Calculations on gaseous Ru(CO)2(CNMe) (name: dicarbonyl(methyl isocyanide)ruthenium) with ωB97M-V without VV10//ωB97X-D3(BJ) yield a dipole moment of 7.26 D.
With r²SCAN on r²SCAN+rVV10 geometries, we obtain for one Xe atom in a-SiN:H with 20 at.% H (Si44N62H26 model) (remark: not checked against measurements; the glass is a bond-switching model; in some cells counted from a lower form of the glass) an insertion energy at the most favorable site (from the gas phase, negative when bound, median across 5 cells) of 1.24 eV.